[r2SCAN meta-GGA] Cd₄Se₃S in Amm2: enthalpy of mixing ΔH_mix from the P42/mnm end members CdSe and CdS = 4.316 meV per atom